Calculated properties

r²SCAN run on ZrTi2Pd8 (C2/m) finished: imaginary part of the interband dielectric function at 3 eV = 22, imaginary part of the interband dielectric function at 5 eV = 8.3
r²SCAN run on Y₂Ni₂Zn₁₅ (R3̄m, No. 166) finished: imaginary part of the interband dielectric function at 0.5 eV = 120, imaginary part of the interband dielectric function at 0.75 eV = 72, imaginary part of the interband dielectric function at 1 eV = 42, imaginary part of the interband dielectric function at 1.25 eV = 30, imaginary part of the interband dielectric function at 1.5 eV = 24, imaginary part of the interband dielectric function at 2 eV = 18
r²SCAN run on InGa₃Sn₃ (R3̄, No. 148) finished: imaginary part of the interband dielectric function at 3 eV = 10, imaginary part of the interband dielectric function at 5 eV = 2.1
r²SCAN run on FeCo₄ (R3̄m, No. 166) finished: imaginary part of the interband dielectric function at 3 eV = 18, imaginary part of the interband dielectric function at 5 eV = 4.5
r2SCAN+rVV10 run on Ba₃SnBr₂ (Immm, No. 71) finished: imaginary part of the interband dielectric function at 0.5 eV = 8.7, imaginary part of the interband dielectric function at 0.75 eV = 6.3, imaginary part of the interband dielectric function at 1 eV = 6.6, imaginary part of the interband dielectric function at 1.25 eV = 6.6, imaginary part of the interband dielectric function at 1.5 eV = 7.3, imaginary part of the interband dielectric function at 2 eV = 5.2
r²SCAN run on Ba₃Pt₂Sn₄ (C2/m, No. 12) finished: imaginary part of the interband dielectric function at 0.5 eV = 37, imaginary part of the interband dielectric function at 0.75 eV = 32, imaginary part of the interband dielectric function at 1 eV = 28, imaginary part of the interband dielectric function at 1.25 eV = 18, imaginary part of the interband dielectric function at 1.5 eV = 14, imaginary part of the interband dielectric function at 2 eV = 13
r²SCAN run on LaYIn₆ (P4/mmm, No. 123) finished: imaginary part of the interband dielectric function at 3 eV = 8.2, imaginary part of the interband dielectric function at 5 eV = 7.3
r²SCAN run on Sr₄NiRh₂C₅ (C2/m, No. 12) finished: imaginary part of the interband dielectric function at 3 eV = 7.6, imaginary part of the interband dielectric function at 5 eV = 3.7
r2SCAN+rVV10 run on Sn7Te10 (R-3m) finished: imaginary part of the interband dielectric function at 0.5 eV = 60, imaginary part of the interband dielectric function at 0.75 eV = 20, imaginary part of the interband dielectric function at 1 eV = 12, imaginary part of the interband dielectric function at 1.25 eV = 11, imaginary part of the interband dielectric function at 1.5 eV = 15, imaginary part of the interband dielectric function at 2 eV = 14
r2SCAN+rVV10 run on La4Te3 (I-43d) finished: imaginary part of the interband dielectric function at 3 eV = 3.8, imaginary part of the interband dielectric function at 5 eV = 9.6
r²SCAN run on PdAg2Au3 (Fddd) finished: imaginary part of the interband dielectric function at 3 eV = 7.8, imaginary part of the interband dielectric function at 5 eV = 4.6
r²SCAN run on Y₅Cu₄Al (P4/mmm, No. 123) finished: imaginary part of the interband dielectric function at 0.5 eV = 85, imaginary part of the interband dielectric function at 0.75 eV = 49, imaginary part of the interband dielectric function at 1 eV = 25, imaginary part of the interband dielectric function at 1.25 eV = 17, imaginary part of the interband dielectric function at 1.5 eV = 12, imaginary part of the interband dielectric function at 2 eV = 13
r²SCAN run on CoRh₂Pt (P4/mmm, No. 123) finished: imaginary part of the interband dielectric function at 0.5 eV = 88, imaginary part of the interband dielectric function at 0.75 eV = 81, imaginary part of the interband dielectric function at 1 eV = 74, imaginary part of the interband dielectric function at 1.25 eV = 56, imaginary part of the interband dielectric function at 1.5 eV = 44, imaginary part of the interband dielectric function at 2 eV = 29
r²SCAN run on CaCu2Au4 (I4/mmm) finished: imaginary part of the interband dielectric function at 0.5 eV = 26, imaginary part of the interband dielectric function at 0.75 eV = 31, imaginary part of the interband dielectric function at 1 eV = 48, imaginary part of the interband dielectric function at 1.25 eV = 27, imaginary part of the interband dielectric function at 1.5 eV = 23, imaginary part of the interband dielectric function at 2 eV = 12
r²SCAN run on CuAu (C2/m, No. 12) finished: imaginary part of the interband dielectric function at 0.5 eV = 85, imaginary part of the interband dielectric function at 0.75 eV = 42, imaginary part of the interband dielectric function at 1 eV = 14, imaginary part of the interband dielectric function at 1.25 eV = 6.3, imaginary part of the interband dielectric function at 1.5 eV = 3.6, imaginary part of the interband dielectric function at 2 eV = 8.5
r²SCAN run on Rh₆Zn₅Sn (Cmmm, No. 65) finished: imaginary part of the interband dielectric function at 3 eV = 11, imaginary part of the interband dielectric function at 5 eV = 4.4
r²SCAN run on SrMgGa₃ (I4̄m2, No. 119) finished: imaginary part of the interband dielectric function at 0.5 eV = 18, imaginary part of the interband dielectric function at 0.75 eV = 21, imaginary part of the interband dielectric function at 1 eV = 24, imaginary part of the interband dielectric function at 1.25 eV = 24, imaginary part of the interband dielectric function at 1.5 eV = 24, imaginary part of the interband dielectric function at 2 eV = 27
r²SCAN run on NbWCr₄ (F4̄3m, No. 216) finished: imaginary part of the interband dielectric function at 0.5 eV = 76, imaginary part of the interband dielectric function at 0.75 eV = 43, imaginary part of the interband dielectric function at 1 eV = 36, imaginary part of the interband dielectric function at 1.25 eV = 36, imaginary part of the interband dielectric function at 1.5 eV = 36, imaginary part of the interband dielectric function at 2 eV = 43
r²SCAN run on BaMg₂ZnSi (I4mm, No. 107) finished: imaginary part of the interband dielectric function at 0.5 eV = 15, imaginary part of the interband dielectric function at 0.75 eV = 13, imaginary part of the interband dielectric function at 1 eV = 7.9, imaginary part of the interband dielectric function at 1.25 eV = 14, imaginary part of the interband dielectric function at 1.5 eV = 24, imaginary part of the interband dielectric function at 2 eV = 22
r²SCAN run on C40 WAl₂ finished: imaginary part of the interband dielectric function at 3 eV = 8.2, imaginary part of the interband dielectric function at 5 eV = 16
r²SCAN run on Y₃NbPt₁₂ (P4/mmm, No. 123) finished: imaginary part of the interband dielectric function at 3 eV = 23, imaginary part of the interband dielectric function at 5 eV = 10
r²SCAN run on ScCuIn (P-62m) finished: imaginary part of the interband dielectric function at 0.5 eV = 16, imaginary part of the interband dielectric function at 0.75 eV = 34, imaginary part of the interband dielectric function at 1 eV = 48, imaginary part of the interband dielectric function at 1.25 eV = 43, imaginary part of the interband dielectric function at 1.5 eV = 25, imaginary part of the interband dielectric function at 2 eV = 21
r²SCAN run on UFe₄Al₈ (I4/mmm, No. 139) finished: imaginary part of the interband dielectric function at 0.5 eV = 51, imaginary part of the interband dielectric function at 0.75 eV = 42, imaginary part of the interband dielectric function at 1 eV = 40, imaginary part of the interband dielectric function at 1.25 eV = 38, imaginary part of the interband dielectric function at 1.5 eV = 34, imaginary part of the interband dielectric function at 2 eV = 23
r²SCAN run on SrAuAl4Ge2 (R-3m) finished: imaginary part of the interband dielectric function at 3 eV = 17, imaginary part of the interband dielectric function at 5 eV = 7.4